## dehydrated a-SiO<sub>2</sub> surface carrying free OH groups (1.4 per nm²) alongside strained, exposed Si atoms, Zr atom (in Cl3Zr; bonded to 3 Cl, and to O of the surface) of reacted ZrCl4 (split into Cl3Zr (on O) and Cl (on Si)), adsorbate coverage of 0.69 per nm²
HSE06 ΔSCF on r2SCAN+rVV10 geometries results
remark: not checked against measurements; one small patch, and a learned potential made the glass; the surface is metastable, as it has a lower form; other products may be lower; less sure for a transition metal in a compound
shift in Zr 3d5/2 core ionisation energy relative to zirconium attached to 4 Cl in ZrCl<sub>4</sub> gas: -0.82 eV

## hydroxylated monoclinic ZrO2(-111), with 2.3 terminal OH, 2.3 bridging OH and 2.3 H2O per nm², surface Zr atom (bonded to 7 O; 2.7 Å below the surface's top heavy atom; one of 9 alike)
PBEsol ΔSCF on r2SCAN+rVV10 geometries results
remark: its lab check passed, but had no case like this; less sure for a transition metal in a compound
Zr 3d5/2 BE shift from the substrate signal: 0.14 eV

## hydroxylated (0001) surface of wurtzite ZnO with 5.6 bridging OH groups per nm², Zr atom (in C6H18N3Zr; bonded to 3 N, and to 2 O of the surface) of the adsorbed product of the step O-H* + Zr(NMe2)4 → O-Zr(NMe2)3* + HNMe2, adsorbate coverage of 0.92 per nm²
HSE06 ΔSCF on r2SCAN+rVV10 geometries results
remark: not checked against measurements; the slab has an unscreened polarization field; the product may have lower forms; less sure for a transition metal in a compound
core-level Zr 3d5/2 binding-energy shift (relative to Zr bonded to 4 N in gaseous Zr(NMe2)4): -1.53 eV

## Ir(111) surface with a 1/4 ML (2×2) oxygen overlayer in fcc hollow sites, Zr atom (bonded to 3 N and 5 C, and to O of the surface) of intact adsorbed ZrCp(NMe2)3, adsorbate coverage of 0.98 per nm²
RPBE ΔSCF on r2SCAN+rVV10 geometries results
remark: not checked against measurements; less sure for a transition metal in a compound
core-level Zr 3d5/2 binding-energy shift (relative to Zr bonded to 3 N and 5 C in gaseous ZrCp(NMe2)3, after adding the adsorbate-free surface's work function): 0.50 eV